Relaxed structures from a DFT study of these cases:
- an O vacancy with added 2 H near the interface of amorphous SiO2 on amorphous InGaZnO4
- an O vacancy near the interface of amorphous SiO2 on amorphous InGaZnO4

They can include metastable forms and reference structures, such as a clean host or a free molecule. Learned potentials proposed many of the starting structures, and made any amorphous part.

A periodic cell (Ga20H2In20O149Si35Zn20, charge +2), relaxed in r2SCAN:
246
Lattice="11 0 0 0 11 0 0 0 26.3236" pbc="T T T"
O 6.872 4.616 0.012
O 4.712 10.362 0.042
Si 9.269 10.141 0.131
O 7.585 10.036 0.169
O 6.698 1.975 0.426
Zn 8.824 2.255 0.484
Zn 0.48 5.846 0.507
O 1.517 7.574 0.54
O 4.63 3.844 0.597
Ga 6.231 0.235 0.674
O 9.661 0.593 0.657
O 2.136 2.602 0.71
O 2.09 10.512 0.843
In 5.388 5.881 0.934
O 9.583 6.092 0.949
O 6.647 7.53 1.165
O 9.957 9.087 1.184
In 8.648 7.562 1.923
Ga 0.853 8.796 1.919
O 9.128 3.391 2.008
Zn 2.977 3.982 1.955
In 1.933 1.111 2.183
O 1.111 4.889 2.175
H 9.259 0.574 2.339
O 5.975 10.849 2.442
Zn 4.556 9.437 2.645
O 4.289 5.513 2.711
Ga 10.717 3.769 2.798
O 2.67 8.539 2.844
O 8.858 0.687 3.245
O 6.065 2.935 3.244
O 10.87 7.642 3.173
O 0.68 10.344 3.194
O 0.491 2.161 3.272
Zn 7.974 2.609 3.289
O 3.192 2.597 3.414
O 3.513 10.998 3.397
Zn 7.466 10.326 3.593
O 8.071 8.526 3.675
Ga 5.506 4.582 3.803
Zn 3.607 7.074 3.771
Zn 0.731 6.053 3.904
In 5.063 1.298 3.972
O 7.011 5.61 4.013
Ga 2.22 9.919 4.144
O 5.11 8.309 4.268
O 10.363 4.658 4.439
In 10.643 0.788 4.588
Zn 6.819 7.391 4.864
In 9.814 8.391 4.864
O 2.333 6.28 5.007
O 6.431 0.008 5.139
Ga 2.573 2.274 5.146
O 8.134 2.717 5.21
O 1.683 0.659 5.435
O 4.728 4.617 5.473
In 8.323 4.833 5.504
O 2.404 9.138 5.73
Zn 5.192 9.527 5.816
O 9.625 10.335 5.769
O 4.267 1.92 5.933
O 8.593 6.923 5.901
H 10.49 2.054 6.044
O 1.841 3.65 6.136
Zn 10.895 3.672 6.155
O 0.111 7.379 6.151
Ga 3.09 5.04 6.267
In 7.861 1.045 6.385
Ga 1.848 7.636 6.559
Ga 5.38 3.439 6.841
O 6.236 8.074 6.899
O 6.905 4.458 7.218
O 9.658 4.754 7.273
O 4.227 10.163 7.337
In 2.041 10.614 7.305
O 3.084 6.54 7.435
Ga 9.93 6.692 7.425
O 6.159 1.807 7.566
Ga 4.601 0.858 7.827
Zn 9.864 10.056 7.772
O 3.9 4.043 7.857
Zn 4.84 7.259 7.851
O 7.786 10.618 7.985
Ga 7.436 8.756 8.131
O 8.749 2.053 8.239
O 9.211 8.252 8.242
O 1.643 8.741 8.28
O 0.285 0.122 8.431
O 2.867 1.293 8.434
Ga 8.056 3.796 8.509
Ga 2.559 3.104 8.68
O 0.363 6.288 8.699
O 0.737 3.309 8.934
Zn 10.475 1.76 9.125
Ga 7.103 1.065 9.261
Ga 10.777 4.8 9.546
In 2.201 7.058 9.513
O 4.315 7.66 9.614
O 5.216 0.507 9.662
O 6.914 2.948 9.85
O 8.912 4.888 9.789
O 6.892 8.746 9.884
Zn 0.96 9.644 10.001
In 4.937 9.517 10.234
O 3.394 3.078 10.426
Zn 5.267 3.735 10.556
O 6.104 5.573 10.738
O 3.158 5.718 10.763
O 10.355 10.272 10.847
O 7.747 0.418 10.875
O 2.928 10.08 10.883
In 3.142 1.097 10.985
In 8.474 9.389 11.123
O 9.833 2.302 11.156
Ga 7.905 5.666 11.204
O 1.325 8.061 11.205
O 0.396 4.956 11.301
Ga 4.686 6.565 11.381
Zn 2.241 4.249 11.567
O 8.849 7.176 11.711
In 7.797 2.326 11.786
Ga 10.639 0.776 11.92
O 1.297 1.567 11.921
O 4.804 8.366 12.128
O 5.705 2.495 12.238
In 0.223 6.826 12.45
Zn 10.282 3.842 12.479
O 7.887 4.354 12.543
In 2.688 8.892 12.828
O 7.618 9.364 13.049
O 3.586 1.16 13.069
O 4.592 5.563 13.134
O 9.896 10.966 13.434
O 5.905 0.086 13.502
Si 5.117 1.511 13.48
O 2.394 4.144 13.502
O 2.238 6.823 13.452
Ga 5.777 9.088 13.625
O 10.232 5.464 13.671
Zn 8.513 7.713 13.659
O 10.398 8.324 13.697
O 1.341 10.136 13.8
O 10.771 2.623 13.931
In 6.145 4.161 13.907
Zn 7.857 0.073 13.999
O 8.192 1.993 13.991
In 1.867 2.069 13.98
Si 3.14 5.548 13.956
Si 10.816 9.811 14.183
O 6.574 7.594 14.475
O 4.084 9.187 14.541
O 5.253 2.486 14.726
Si 9.47 2.483 14.906
Si 9.784 5.391 15.219
O 9.116 3.949 15.505
O 3.431 5.624 15.537
O 8.66 6.576 15.452
O 6.429 5.16 15.608
Si 7.002 6.623 15.711
O 10.326 9.93 15.738
O 2.089 1.996 15.951
O 9.817 1.491 16.124
O 0.07 5.643 16.132
Si 4.067 9.686 16.11
O 5.391 10.617 16.218
O 7.887 10.825 16.372
O 2.747 10.498 16.518
Si 9.51 10.989 16.642
Si 2.448 0.991 17.135
O 4.386 3.718 17.071
Si 3.584 5.098 17.066
O 6.676 7.302 17.128
O 4.295 8.469 17.127
Si 6.503 0.197 17.223
O 6.296 1.783 17.428
O 2.086 4.933 17.677
Si 0.583 5.527 17.652
Si 5.276 7.473 17.938
O 3.762 1.406 18.01
Si 4.939 2.518 17.974
O 4.437 6.102 18.016
O 1.221 0.917 18.183
O 0.575 7.035 18.248
O 9.858 10.8 18.189
O 10.554 4.601 18.49
O 6.494 10.479 18.669
Si 10.88 0.75 19.04
O 10.056 2.123 19.255
O 5.314 3.097 19.445
O 5.75 8.068 19.375
O 2.594 8.149 19.576
Si 1.142 7.436 19.697
Si 10.311 3.628 19.757
Si 5.875 9.618 19.892
O 4.344 10.001 20.279
O 3.096 4.067 20.444
O 0.232 0.096 20.462
O 0.153 8.463 20.462
O 1.312 6.087 20.559
O 0.627 3.575 20.683
Si 4.673 3.891 20.684
O 9.068 4.165 20.673
Si 3.322 8.88 20.834
O 5.254 5.398 20.878
Si 1.746 4.637 21.093
O 6.716 9.842 21.246
Si 0.596 9.781 21.311
O 4.035 7.72 21.732
O 2.173 9.651 21.671
O 4.916 3.063 22.052
Si 5.002 6.467 22.065
Si 8.79 4.033 22.259
O 6.467 7.028 22.419
O 7.504 3.11 22.541
O 1.896 4.798 22.693
O 10.831 9.861 22.713
Si 6.743 10.43 22.774
O 6.057 0.892 22.889
O 10.15 3.489 22.95
O 8.891 8.114 22.906
Si 6.079 2.492 23.006
O 8.53 5.477 23.022
O 8.325 10.684 23.084
Si 7.835 6.948 23.229
O 4.354 5.649 23.343
Si 9.433 9.566 23.414
O 6.089 9.428 23.843
Si 2.905 5.131 23.894
O 5.748 2.949 24.536
Si 10.555 3.497 24.515
O 0.709 2.403 24.805
O 2.955 3.76 24.779
O 2.344 6.392 24.774
O 7.546 6.97 24.841
O 9.717 9.606 25.006
O 2.952 0.987 25.129
O 10.883 4.975 25.141
O 2.781 9.152 25.085
O 9.095 3.221 25.224
Si 2.22 2.441 25.412
In 8.694 5.318 25.61
In 6.17 8.498 25.63
Si 2.723 7.648 25.73
Si 3.112 10.542 25.892
Si 5.925 3.294 26.099
O 4.279 7.375 26.227

A periodic cell (Ga20H2In20O149Si35Zn20, charge +4), relaxed in r2SCAN:
246
Lattice="11 0 0 0 11 0 0 0 26.3236" pbc="T T T"
O 4.628 10.338 0.029
O 6.803 4.604 0.051
O 7.461 10.013 0.131
Si 9.137 10.179 0.118
O 6.592 1.957 0.468
O 4.542 3.836 0.527
Zn 0.35 5.847 0.47
O 1.442 7.556 0.483
Zn 8.726 2.244 0.624
Ga 6.139 0.217 0.715
O 2.12 2.511 0.685
O 9.527 0.575 0.75
In 5.288 5.873 0.841
O 1.953 10.412 0.772
O 9.428 6.123 0.943
O 9.804 9.048 1.131
O 6.329 7.713 1.307
Ga 0.647 8.882 1.618
Zn 3.006 3.91 1.862
In 8.399 7.574 1.861
In 1.904 1.058 2.149
O 1.067 4.782 2.063
O 9.031 3.337 2.198
Zn 5.114 8.954 2.49
O 5.974 10.771 2.502
O 4.383 5.429 2.684
O 3.209 8.395 2.663
Ga 10.701 3.691 2.816
O 0.135 7.643 3.058
O 0.78 10.203 3.06
O 5.993 2.83 3.242
O 0.402 2.037 3.268
O 3.096 2.701 3.409
O 3.246 0.139 3.528
Zn 7.865 2.608 3.483
Zn 1.081 6.061 3.553
O 8.196 8.61 3.647
Ga 5.633 4.548 3.768
Zn 3.888 6.96 3.814
Ga 2.421 9.557 3.816
Zn 7.448 10.369 3.783
O 7.102 5.682 3.901
In 4.936 1.204 3.992
In 10.602 0.447 4.322
O 8.577 0.969 4.319
O 10.408 4.726 4.372
O 5.276 8.225 4.421
In 10.032 8.198 4.74
O 2.459 6.309 4.918
Zn 6.951 7.449 4.975
Ga 2.498 2.451 5.115
O 6.225 10.945 5.253
In 8.485 4.993 5.354
O 4.887 4.693 5.46
O 7.386 3.212 5.619
O 2.11 9.249 5.579
O 10.063 10.014 5.723
O 1.223 1.143 5.755
O 4.094 1.863 5.888
O 8.661 7.033 5.878
Zn 5.163 9.354 6.007
Zn 0.301 4.863 6.125
O 1.895 3.858 6.162
O 0.226 7.003 6.153
In 7.65 1.172 6.278
Ga 3.281 5.13 6.304
H 0.736 1.476 6.539
Ga 1.915 7.67 6.473
Ga 5.685 3.635 6.808
O 6.306 8.047 7.085
O 9.636 4.939 7.226
H 9.629 2.998 7.345
O 4.11 10.224 7.314
In 2.008 10.609 7.309
O 3.081 6.606 7.401
Ga 4.507 0.98 7.626
O 6.1 1.93 7.589
Ga 9.952 6.84 7.557
O 6.719 4.947 7.731
Zn 9.954 10.143 7.699
O 4.032 4.083 7.809
O 9.046 2.474 7.92
O 7.843 10.841 7.95
O 0.217 0.449 8.136
Ga 7.488 8.94 8.139
Zn 5.663 6.536 8.324
O 9.263 8.41 8.258
O 1.572 8.78 8.252
O 2.841 1.359 8.423
Ga 8.037 3.991 8.629
Ga 2.673 3.197 8.677
O 0.356 6.385 8.802
O 0.841 3.426 8.944
Zn 10.62 1.847 9.285
Ga 6.937 0.964 9.363
In 2.365 7.045 9.406
O 4.517 7.503 9.535
O 5.153 0.45 9.59
Ga 10.882 4.866 9.643
O 7.082 2.849 9.815
O 9.014 4.926 9.882
O 6.971 8.884 9.889
In 4.927 9.421 10.131
Zn 1.035 9.505 10.09
O 3.526 3.067 10.398
Zn 5.4 3.675 10.586
O 6.188 5.564 10.655
O 3.218 5.688 10.721
O 10.441 10.325 10.696
O 2.959 10.029 10.811
O 7.811 0.413 10.882
In 3.208 1.061 10.881
O 9.924 2.288 11.128
O 1.459 7.963 11.202
In 8.559 9.413 11.188
Ga 7.964 5.682 11.294
O 0.521 4.93 11.364
Ga 4.733 6.512 11.393
Zn 2.376 4.203 11.566
O 8.884 7.205 11.725
In 7.906 2.292 11.834
Ga 10.753 0.743 11.902
O 1.379 1.581 11.851
O 4.845 8.327 12.09
O 5.786 2.396 12.153
Zn 10.476 3.789 12.516
In 0.353 6.778 12.504
O 7.847 4.329 12.558
In 2.763 8.868 12.834
O 3.642 1.092 12.975
O 4.647 5.493 13.105
O 7.686 9.333 13.104
O 9.928 10.893 13.326
Si 5.167 1.448 13.4
O 5.95 0.028 13.472
O 2.448 4.094 13.499
O 2.322 6.783 13.466
O 10.244 5.431 13.647
Ga 5.822 9.036 13.609
Zn 8.586 7.689 13.693
O 10.489 8.289 13.683
O 1.383 10.152 13.737
O 10.836 2.527 13.917
O 8.254 1.935 13.981
In 1.969 1.993 13.964
In 6.187 4.12 13.963
Si 3.203 5.493 13.961
Zn 7.859 0.026 14.098
Si 10.864 9.795 14.145
O 6.585 7.511 14.431
O 4.12 9.15 14.521
O 5.263 2.432 14.647
Si 9.528 2.44 14.898
Si 9.807 5.358 15.207
O 8.684 6.547 15.435
O 9.149 3.907 15.462
O 3.501 5.572 15.53
O 6.473 5.115 15.655
Si 7.02 6.592 15.707
O 10.338 9.928 15.684
O 2.107 1.953 15.936
O 9.853 1.464 16.125
O 0.093 5.599 16.113
Si 4.082 9.654 16.098
O 5.407 10.588 16.182
O 7.902 10.815 16.336
O 2.754 10.463 16.493
Si 9.531 10.963 16.631
Si 2.448 0.949 17.134
O 4.387 3.665 17.067
Si 3.604 5.057 17.072
O 6.689 7.306 17.102
O 4.302 8.435 17.112
Si 6.505 0.169 17.204
O 6.293 1.752 17.421
Si 0.588 5.498 17.647
O 2.097 4.917 17.659
Si 5.289 7.442 17.925
O 3.763 1.353 18.011
Si 4.934 2.474 17.986
O 4.47 6.061 18.005
O 1.206 0.896 18.167
O 0.56 7.011 18.223
O 9.859 10.768 18.176
O 10.552 4.573 18.483
O 6.486 10.431 18.632
Si 10.864 0.739 19.036
O 10.02 2.106 19.247
O 5.75 8.03 19.366
O 5.294 3.06 19.457
O 2.568 8.118 19.566
Si 1.111 7.415 19.679
Si 10.277 3.612 19.758
Si 5.86 9.584 19.865
O 4.331 9.961 20.262
O 3.054 4.056 20.394
O 0.123 8.446 20.438
O 0.206 0.084 20.459
O 1.26 6.058 20.537
O 0.585 3.533 20.691
Si 4.624 3.872 20.672
O 9.057 4.19 20.695
Si 3.291 8.857 20.821
O 5.211 5.374 20.883
Si 1.704 4.609 21.06
O 6.718 9.835 21.2
Si 0.563 9.759 21.296
O 3.986 7.694 21.736
O 2.141 9.632 21.655
O 4.825 3.064 22.061
Si 4.944 6.439 22.067
Si 8.732 4.048 22.272
O 6.405 7.004 22.447
O 7.422 3.153 22.508
O 1.852 4.753 22.662
O 10.785 9.818 22.698
Si 6.705 10.446 22.713
O 6.019 0.905 22.825
Si 6.019 2.497 22.975
O 10.047 3.457 23.004
O 8.82 8.107 23.002
O 8.46 5.473 23.125
O 8.279 10.689 23.063
Si 7.746 6.957 23.292
O 4.295 5.623 23.354
Si 9.387 9.583 23.415
O 6 9.452 23.757
Si 2.848 5.066 23.866
O 5.726 2.928 24.527
Si 10.455 3.435 24.564
O 2.884 3.686 24.744
O 0.618 2.353 24.84
O 2.242 6.304 24.765
O 7.399 6.987 24.913
O 2.727 9.095 25.017
O 9.673 9.699 25.008
O 2.86 0.912 25.089
O 10.777 4.934 25.163
O 9.02 3.166 25.327
Si 2.15 2.373 25.377
In 5.993 8.557 25.538
In 8.607 5.285 25.565
Si 2.646 7.591 25.652
Si 3.026 10.475 25.846
Si 5.863 3.267 26.086
O 4.216 7.322 26.101

A periodic cell (Ga20H2In20O149Si35Zn20, charge +4), relaxed in r2SCAN:
246
Lattice="11 0 0 0 11 0 0 0 26.3236" pbc="T T T"
O 6.82 4.598 0.049
O 4.66 10.332 0.049
Si 9.171 10.202 0.133
O 7.498 9.988 0.154
O 1.476 7.549 0.437
O 6.614 1.949 0.467
O 4.564 3.832 0.536
Zn 0.356 5.864 0.491
Ga 6.181 0.208 0.741
Zn 8.732 2.261 0.673
O 2.175 2.506 0.671
O 1.979 10.4 0.745
O 9.518 0.58 0.828
In 5.301 5.863 0.853
O 9.427 6.141 0.95
O 9.868 9.047 1.1
O 6.312 7.723 1.304
Ga 0.722 8.889 1.573
In 8.381 7.638 1.782
Zn 3.028 3.897 1.873
In 1.971 1.059 2.134
O 1.07 4.776 2.066
O 9.001 3.341 2.255
Zn 5.101 9.001 2.487
O 6.027 10.773 2.528
O 4.396 5.418 2.696
O 3.227 8.374 2.653
Ga 10.68 3.723 2.837
O 0.264 7.612 2.998
O 0.824 10.202 3.03
O 0.41 2.054 3.158
O 5.983 2.805 3.232
O 3.087 2.673 3.412
O 3.331 0.087 3.455
Zn 7.856 2.602 3.559
Zn 1.192 6.022 3.554
O 8.247 8.627 3.61
Ga 5.644 4.52 3.79
Zn 3.956 6.972 3.822
Ga 2.448 9.546 3.809
O 7.085 5.683 3.938
Zn 7.452 10.37 3.851
In 4.957 1.194 4.053
In 10.608 0.471 4.18
O 8.621 0.951 4.413
O 10.396 4.733 4.414
O 5.3 8.283 4.429
In 10.072 8.003 4.619
O 2.512 6.34 4.922
Zn 6.955 7.459 4.946
Ga 2.46 2.439 5.113
O 6.29 10.989 5.333
In 8.461 5.002 5.421
O 4.854 4.655 5.462
O 7.333 3.247 5.572
O 2.116 9.252 5.568
O 10.238 9.88 5.578
O 1.159 1.12 5.651
O 4.015 1.795 5.897
O 8.656 7.067 5.851
Zn 5.195 9.386 6.047
O 1.879 3.865 6.128
H 9.405 9.985 6.053
Zn 0.225 4.743 6.225
O 0.241 6.983 6.152
Ga 3.261 5.134 6.304
In 7.74 1.302 6.399
H 0.616 1.346 6.455
Ga 1.919 7.673 6.458
Ga 5.67 3.669 6.846
O 6.295 8.045 7.116
O 9.606 5.022 7.293
O 4.079 10.221 7.33
In 1.962 10.621 7.277
O 3.042 6.6 7.415
Ga 4.481 0.973 7.642
O 6.046 1.955 7.595
Ga 9.982 6.905 7.565
O 6.731 4.96 7.734
O 4.009 4.098 7.813
O 0.154 0.552 7.946
O 8.866 2.406 7.919
O 7.857 10.821 8.005
O 9.255 8.47 8.203
Ga 7.469 8.941 8.168
O 1.574 8.819 8.276
O 2.808 1.364 8.448
Zn 5.693 6.53 8.386
Zn 9.902 10.276 8.498
Ga 8.095 3.964 8.58
Ga 2.66 3.212 8.682
Zn 10.506 2.095 8.923
O 0.843 3.553 8.883
O 0.328 6.482 8.868
Ga 6.956 1.04 9.348
In 2.368 7.058 9.407
O 4.508 7.522 9.547
O 5.168 0.466 9.597
Ga 10.849 4.939 9.659
O 7.034 2.903 9.845
O 8.989 4.946 9.894
O 6.981 8.873 9.933
In 4.943 9.436 10.141
Zn 1.142 9.507 10.146
O 3.51 3.096 10.398
O 10.404 10.305 10.457
Zn 5.38 3.702 10.582
O 6.16 5.597 10.654
O 3.195 5.713 10.746
O 2.985 10.044 10.84
O 7.828 0.432 10.875
In 3.213 1.082 10.851
O 9.889 2.368 11.023
Ga 7.933 5.7 11.289
O 1.486 7.979 11.253
In 8.504 9.441 11.307
O 0.51 4.945 11.372
Ga 4.713 6.526 11.416
Zn 2.361 4.209 11.574
Ga 10.701 0.804 11.659
O 1.354 1.561 11.776
In 7.891 2.321 11.817
O 8.809 7.242 11.754
O 4.84 8.331 12.113
O 5.771 2.424 12.175
Zn 10.417 3.803 12.482
In 0.396 6.764 12.538
O 7.841 4.348 12.568
In 2.769 8.882 12.866
O 3.608 1.14 12.953
O 9.934 10.835 13.035
O 4.633 5.474 13.114
O 7.671 9.349 13.237
O 5.882 0.016 13.438
Si 5.134 1.458 13.396
O 2.422 4.087 13.506
O 2.331 6.785 13.501
O 10.229 5.448 13.648
O 10.498 8.304 13.637
Ga 5.8 9.006 13.646
Zn 8.592 7.674 13.725
O 1.385 10.2 13.724
In 1.901 1.951 13.922
O 10.805 2.537 13.887
O 8.257 1.899 13.965
In 6.169 4.109 13.967
Si 3.193 5.473 13.973
Si 10.84 9.843 14.009
Zn 7.734 0.058 14.173
O 6.543 7.453 14.423
O 4.106 9.135 14.555
O 5.279 2.402 14.669
Si 9.509 2.454 14.879
Si 9.788 5.36 15.204
O 9.107 3.917 15.427
O 8.67 6.552 15.446
O 3.498 5.561 15.541
O 10.249 10.033 15.518
O 6.477 5.079 15.674
Si 6.998 6.566 15.71
O 2.116 1.941 15.895
O 9.834 1.52 16.137
O 0.071 5.574 16.12
Si 4.069 9.652 16.126
O 5.4 10.582 16.192
O 7.881 10.847 16.337
O 2.739 10.459 16.51
Si 9.517 0.002 16.583
Si 2.444 0.963 17.115
O 4.384 3.665 17.076
Si 3.592 5.05 17.081
O 6.668 7.295 17.097
O 4.291 8.442 17.148
Si 6.489 0.173 17.22
O 6.289 1.754 17.433
O 2.083 4.9 17.662
Si 0.571 5.471 17.653
Si 5.28 7.433 17.938
O 3.759 1.355 18
Si 4.929 2.475 17.992
O 4.451 6.058 18.017
O 1.203 0.944 18.149
O 9.897 10.745 18.106
O 0.54 6.983 18.233
O 10.545 4.535 18.486
O 6.484 10.424 18.64
Si 10.865 0.724 19.006
O 9.996 2.071 19.255
O 5.76 8.015 19.374
O 5.302 3.051 19.463
O 2.558 8.078 19.577
Si 1.097 7.38 19.689
Si 10.278 3.575 19.765
Si 5.853 9.572 19.867
O 4.317 9.941 20.244
O 0.214 0.043 20.412
O 3.069 4.057 20.381
O 1.237 6.02 20.542
O 0.113 8.411 20.454
O 0.601 3.485 20.679
Si 4.638 3.875 20.671
O 9.075 4.171 20.715
Si 3.287 8.835 20.817
O 5.235 5.377 20.871
Si 1.708 4.574 21.053
O 6.703 9.828 21.205
Si 0.561 9.738 21.283
O 2.138 9.611 21.649
O 4.005 7.689 21.735
O 4.838 3.076 22.065
Si 4.97 6.437 22.06
Si 8.75 4.046 22.292
O 7.435 3.159 22.531
O 6.428 7.003 22.454
O 1.869 4.711 22.652
O 10.784 9.837 22.682
Si 6.703 10.452 22.711
O 6.018 0.91 22.812
Si 6.026 2.501 22.981
O 10.062 3.455 23.03
O 8.835 8.123 23.042
O 8.277 10.701 23.046
O 8.485 5.479 23.137
O 4.319 5.609 23.334
Si 7.765 6.962 23.309
Si 9.395 9.613 23.418
Si 2.872 5.053 23.843
O 6.007 9.464 23.767
O 5.732 2.917 24.535
Si 10.483 3.43 24.588
O 2.92 3.685 24.737
O 2.26 6.309 24.709
O 0.654 2.352 24.843
O 7.412 6.986 24.928
O 2.781 9.091 24.993
O 9.703 9.79 25.001
O 2.901 0.906 25.076
O 10.799 4.932 25.185
Si 2.192 2.369 25.367
O 9.056 3.152 25.361
In 5.993 8.553 25.538
In 8.627 5.276 25.574
Si 2.677 7.578 25.61
Si 3.066 10.468 25.83
Si 5.88 3.259 26.092
O 4.239 7.292 26.07

A periodic cell (Ga20H2In20O149Si35Zn20, charge +4), relaxed in r2SCAN:
246
Lattice="11 0 0 0 11 0 0 0 26.3236" pbc="T T T"
O 6.815 4.611 0.036
O 7.493 9.998 0.124
Si 9.169 10.186 0.093
O 4.657 10.341 0.058
O 6.621 1.952 0.463
Zn 0.362 5.875 0.479
O 1.469 7.568 0.458
O 4.571 3.826 0.554
Ga 6.185 0.212 0.735
O 9.549 0.596 0.682
Zn 8.737 2.263 0.664
O 2.197 2.504 0.711
In 5.301 5.87 0.846
O 1.971 10.407 0.77
O 9.436 6.147 0.952
O 9.846 9.075 1.128
O 6.337 7.719 1.307
Ga 0.7 8.914 1.593
In 8.402 7.628 1.821
Zn 3.046 3.885 1.919
O 1.066 4.768 2.041
In 1.942 1.06 2.172
O 8.992 3.351 2.248
Zn 5.119 8.986 2.497
O 6.065 10.76 2.521
O 4.421 5.412 2.694
O 3.241 8.357 2.668
Ga 10.69 3.7 2.809
O 0.237 7.608 3.003
O 0.358 2.025 3.133
O 0.817 10.204 3.071
O 6.011 2.795 3.217
O 3.381 0.076 3.409
Zn 7.889 2.539 3.543
O 3.051 2.707 3.508
Zn 1.181 6.022 3.517
O 8.27 8.601 3.665
Ga 5.683 4.518 3.765
Zn 3.931 6.946 3.836
Ga 2.461 9.556 3.796
Zn 7.494 10.36 3.826
O 7.142 5.657 3.936
In 4.969 1.202 4.039
In 10.736 0.513 4.385
O 8.685 0.906 4.421
O 10.447 4.678 4.421
O 5.319 8.226 4.418
In 10.115 8.038 4.662
O 2.501 6.205 4.902
Zn 6.983 7.415 4.964
Ga 2.482 2.39 5.226
O 6.293 10.962 5.303
O 4.907 4.675 5.442
In 8.502 4.94 5.41
O 2.063 9.202 5.524
O 7.348 3.187 5.56
O 1.305 1.056 5.656
O 10.228 9.871 5.736
O 4.162 1.92 5.929
O 8.71 7.01 5.872
Zn 5.186 9.352 6.004
H 9.337 9.987 6.091
Zn 0.326 4.746 6.166
O 0.281 6.945 6.154
Ga 3.331 5.154 6.293
In 7.752 1.222 6.362
O 1.966 3.797 6.47
Ga 1.92 7.706 6.538
Ga 5.713 3.598 6.773
O 6.293 8 7.074
O 4.026 10.215 7.226
In 1.885 10.689 7.174
O 9.67 4.91 7.273
O 3.146 6.638 7.385
Ga 9.979 6.799 7.524
Ga 4.516 0.918 7.605
O 6.107 1.878 7.609
O 6.774 4.931 7.663
O 8.83 2.344 7.895
O 4.168 4.184 7.856
O 7.917 10.719 7.969
O 1.596 8.791 8.219
Ga 7.47 8.851 8.159
Zn 5.595 6.468 8.266
O 9.239 8.293 8.303
O 0.285 0.318 8.398
O 2.857 1.386 8.392
Ga 2.749 3.221 8.504
Ga 8.09 3.934 8.543
Zn 9.917 10.068 8.56
O 0.437 6.308 8.765
Zn 10.324 1.861 8.94
O 0.869 3.343 9.229
Ga 6.952 1.023 9.286
In 2.386 7.08 9.4
O 4.528 7.494 9.542
O 5.157 0.433 9.555
Ga 10.796 4.946 9.722
O 7.024 2.898 9.824
O 8.956 4.972 9.844
O 6.956 8.838 9.915
H 0.977 2.884 10.108
In 4.939 9.419 10.132
Zn 1.132 9.583 10.077
O 3.472 3.137 10.328
Zn 5.35 3.701 10.504
O 10.332 10.193 10.607
O 6.14 5.555 10.694
O 7.758 0.399 10.839
In 3.204 1.103 10.756
O 3.17 5.749 10.774
O 2.978 10.062 10.814
O 9.831 2.309 10.943
O 1.462 8.012 11.198
Ga 7.907 5.704 11.258
In 8.446 9.399 11.302
O 0.443 4.94 11.427
Ga 4.715 6.531 11.419
O 1.308 1.638 11.612
Zn 2.369 4.247 11.587
Ga 10.668 0.791 11.66
In 7.857 2.274 11.775
O 8.753 7.236 11.765
O 4.837 8.348 12.1
O 5.761 2.509 12.191
Zn 10.151 3.959 12.533
O 7.99 4.318 12.519
In 0.414 6.818 12.541
In 2.76 8.932 12.824
O 3.559 1.215 12.874
O 4.643 5.501 13.129
O 9.92 10.982 13.145
O 7.66 9.391 13.249
O 5.843 0.059 13.387
Si 5.081 1.494 13.369
O 2.417 4.139 13.506
O 2.345 6.835 13.489
O 10.472 8.39 13.569
Ga 5.791 9.03 13.636
O 10.215 5.587 13.701
Zn 8.595 7.698 13.74
O 1.37 10.261 13.663
O 10.757 2.62 13.81
In 1.852 2.028 13.859
In 6.184 4.08 13.938
O 8.193 1.972 13.969
Si 3.201 5.519 13.979
Si 10.83 9.908 14.009
Zn 7.701 0.112 14.164
O 6.543 7.478 14.412
O 4.097 9.168 14.53
O 5.21 2.415 14.658
Si 9.494 2.492 14.847
Si 9.782 5.421 15.25
O 9.123 3.958 15.42
O 8.656 6.602 15.502
O 10.284 10.024 15.544
O 6.495 5.085 15.617
O 3.473 5.61 15.551
Si 6.979 6.584 15.7
O 2.081 1.972 15.833
O 9.846 1.53 16.075
Si 4.061 9.683 16.103
O 0.07 5.612 16.155
O 5.41 10.591 16.171
O 7.884 10.875 16.32
O 2.732 10.502 16.462
Si 9.525 0.022 16.564
Si 2.424 1.006 17.061
O 4.404 3.713 17.059
Si 3.574 5.075 17.085
O 6.613 7.289 17.086
O 4.26 8.477 17.133
Si 6.489 0.193 17.207
O 6.28 1.775 17.409
O 2.073 4.879 17.668
Si 0.574 5.485 17.683
O 3.738 1.401 17.944
Si 5.237 7.464 17.935
Si 4.922 2.504 17.968
O 4.4 6.096 18.032
O 1.187 0.981 18.099
O 9.883 10.785 18.095
O 0.571 6.997 18.255
O 10.533 4.563 18.511
O 6.473 10.453 18.631
Si 10.87 0.749 18.988
O 10.001 2.091 19.255
O 5.285 3.06 19.448
O 5.738 8.051 19.362
O 2.574 8.109 19.595
Si 1.122 7.396 19.712
Si 10.269 3.591 19.781
Si 5.851 9.602 19.868
O 4.322 9.976 20.269
O 0.247 0.053 20.379
O 3.054 4.028 20.399
O 0.127 8.421 20.468
O 1.272 6.034 20.56
O 0.587 3.507 20.699
Si 4.628 3.872 20.671
O 9.059 4.169 20.726
Si 3.295 8.864 20.841
O 5.197 5.384 20.864
Si 1.709 4.578 21.076
O 6.716 9.848 21.198
Si 0.567 9.761 21.28
O 2.139 9.634 21.669
O 4.009 7.71 21.751
O 4.853 3.073 22.058
Si 4.957 6.441 22.064
Si 8.75 4.034 22.307
O 6.428 6.987 22.434
O 7.444 3.135 22.547
O 1.868 4.714 22.674
O 10.762 9.874 22.661
Si 6.691 10.443 22.72
O 6.007 0.902 22.832
Si 6.027 2.493 22.991
O 10.07 3.45 23.036
O 8.835 8.106 22.974
O 8.478 5.468 23.14
O 8.26 10.683 23.087
O 4.312 5.616 23.342
Si 7.765 6.955 23.287
Si 9.387 9.584 23.402
O 5.979 9.438 23.747
Si 2.868 5.065 23.867
O 5.722 2.922 24.538
Si 10.486 3.45 24.597
O 2.261 6.324 24.729
O 2.918 3.701 24.768
O 0.656 2.378 24.882
O 7.422 7.004 24.907
O 2.772 9.106 25.012
O 9.697 9.668 24.99
O 2.893 0.918 25.1
O 10.801 4.961 25.169
Si 2.195 2.384 25.404
O 9.056 3.186 25.366
In 6.002 8.56 25.538
In 8.626 5.299 25.574
Si 2.672 7.597 25.632
Si 3.059 10.48 25.855
Si 5.882 3.263 26.096
O 4.238 7.31 26.086
